Simulation summary

1. SrCaBa2Zr4O12 [I4/mmm]: LDA (remark: doubtful: it includes the strain energy of another functional's geometry) mixing energy relative to SrBaZr2O6 and CaBaZr2O6 in the P4/mmm structure 0.334 meV atom⁻¹